Computed values

crystal & symmetry & method & remark & E$_{form}$ [eV/atom] \\
\hline
monoclinic Ni$_6$Ga$_2$Al & C2/m & HSE & doubtful: it includes the strain energy of another functional's geometry & -0.30 \\
rhombohedral ZrNb$_2$MoC$_4$ & R$\bar{3}$m & PET-OMAD-S (machine-learned potential) & - & -0.55 \\
triclinic Au$_2$HgSiSeTe$_3$ & P1 & GGA-PBEsol & - & -0.01 \\
tetragonal ZnY$_2$Cu$_2$ & P4/mbm & GGA-PBEsol & - & -0.26 \\